Simulation summary

compound & space group & case & theory & remark & result \\
\hline
YNi$_4$ZnSn$_2$ & R$\bar{3}$m & (11$\bar{2}$0) facet, slab thickness = 4.2 Å & HISS & doubtful: it includes the strain energy of another functional's geometry & surface energy 1.42 J m-2 \\
IrCo$_9$ & P$\bar{6}$m2 & $\mathrm{Pd_{Co}}$ (site 1 of 5), 3.7% Pd substitution & optB88-vdW & - & mean density of states in a window of roughly ±0.4 eV centred on E$_F$ 1.103 states/eV per atom; near-E$_F$ spin polarization -30.76 %; total spin moment per cell 41.23 μB; maximum local spin moment 1.618 μB \\
BeAs$_2$ & P2$_1$/c & (100) facet, slab thickness = 8.4 Å & optB86b-vdW & - & electron affinity (EA) 4.06 eV \\
Ti$_2$PdSi$_2$ & C2/m & $\mathrm{Sn_{Si}}$ (next to 3 Pd, 1 Si and 5 Ti), 1-in-12 replacement & HSE06 & - & substitution energy 2.06 eV \\
RbTaP$_2$O$_8$ & C2/m & neutral $\mathrm{Ta_{i}}$, calculated in a cell of 36 atoms & r2SCAN & - & largest displacement magnitude among host-lattice atoms 1.979 Å \\
VMoP2 & P-3m1 & (10-10) surface, 10.9 Å film & PET-MAD-S 1.6 (machine-learned potential) & - & surface energy 1.72 J m-2 \\
MgCd$_2$Zn$_4$Te$_7$ & R3m & neutral $\mathrm{O_{i}}$, pure-element reservoirs, 42-atom supercell & SevenNet-l3i5 (machine-learned potential) & - & formation enthalpy -0.39 eV \\
MgPt2Ga & Fmmm & - & PBEsol & - & mean density of states in a window of roughly ±0.4 eV centred on E$_F$ 0.236 states/eV per atom; isotropic shear modulus μ (Hill approximation) 70.61 GPa; Young's modulus (Voigt–Reuss–Hill average) 186.4 GPa; Poisson's ratio ν$_H$ in the Hill approximation 0.320; polycrystalline longitudinal elastic wave velocity v$_l$ 4.431 km/s; transverse wave speed c$_T$ in a polycrystalline solid 2.279 km/s \\
Al6C3N2 & R-3m & Sn substituting for Al (next to 1 C and 3 N), 1 in 24 & r2SCAN & doubtful & total spin moment per cell 0.125 μB; maximum local spin moment 0.002 μB \\
D019 Fe$_3$Ge & - & $\mathrm{Al_{Fe}}$, 1-in-18 replacement & PBEsol & - & mean density of states in a window of roughly ±0.4 eV centred on E$_F$ 0.894 states/eV per atom; near-E$_F$ spin polarization -27.32 %; total spin moment per cell 33.06 μB; maximum local spin moment 2.130 μB \\
CoAgCu$_5$ & R3m & - & EAM (force field) & - & elastic stiffness c44 24.95 GPa; Poisson's ratio ν$_H$ in the Hill approximation 0.386; polycrystalline longitudinal elastic wave velocity v$_l$ 4.234 km/s; transverse wave speed c$_T$ in a polycrystalline solid 1.825 km/s; Debye temperature from elastic wave velocities 262.8 K \\
Np$_4$S$_3$O & Pm$\bar{3}$m & - & HSE06 & - & mean density of states in a window of roughly ±0.4 eV centred on E$_F$ 0.557 states/eV per atom; near-E$_F$ spin polarization 48.81 %; maximum local spin moment 3.596 μB \\
ScAg$_2$Sb & P4/mmm & neutral $\mathrm{Ag_{Sc}}$, calculated in a cell of 32 atoms & PBEsol & - & mean density of states in a window of roughly ±0.4 eV centred on E$_F$ 0.398 states/eV per atom \\
SrThCl6 & R-3 & (10-10) surface, 7.8 Å film & HSE06 & - & calculated E$_g$^dir 5.791 eV \\
Ba$_2$GeNAs & P2$_1$/m & (010) facet, slab thickness = 10.4 Å & optPBE-vdW & - & calculated E$_g$^dir 0.391 eV \\
TiTaNbMo$_6$ & Fmm2 & (110) facet, slab thickness = 8.6 Å & HSE12s & doubtful: it includes the strain energy of another functional's geometry & surface energy 3.19 J m-2 \\
LaYGa$_2$Al$_2$ & P$\bar{3}$m1 & (11$\bar{2}$0) facet, slab thickness = 6.4 Å & HSE06 & doubtful: it includes the strain energy of another functional's geometry & surface energy 1.35 J m-2 \\
Co3Pt5 & P4/mmm & (110) surface, 3.8 Å film & PBEsol & - & calculated band gap 0.00 eV \\
MoCo5 & P-62m & (10-10) surface, 11.3 Å film & r2SCAN & doubtful & mean density of states in a window of roughly ±0.2 eV centred on E$_F$ 1.053 states/eV per atom; near-E$_F$ spin polarization -29.99 %; maximum local spin moment 1.906 μB \\
Mg$_2$Sc$_2$MnS$_6$ & - & (110)-oriented film, film thickness ~10 Å, plane indexed on the ordered lattice, Te replacing the outermost S atoms & r2SCAN & - & calculated band gap 1.30 eV \\
ordered La$_3$AsSe$_{0.5}$S$_{1.5}$ & C2/m & neutral $\mathrm{S_{i}}$, calculated in a cell of 36 atoms & v2-sregTM & - & mean density of states in a window of roughly ±0.4 eV centred on E$_F$ 0.400 states/eV per atom \\
Sc6AgTe2 & P-62m & neutral Ag-on-Te antisite, 27-atom cell, from the pure elements & OFR2 & doubtful: it includes the strain energy of another functional's geometry & formation enthalpy 2.78 eV \\
ordered CrW$_{0.5}$Mo$_{0.5}$N$_2$ & P$\bar{6}$m2 & - & HSEsol & - & mean density of states in a window of roughly ±0.2 eV centred on E$_F$ 0.339 states/eV per atom \\
YNi$_4$Sn$_6$ & I$\bar{4}$2m & (001) facet, slab thickness = 9.3 Å & LDA & - & work function Φ 4.74 eV \\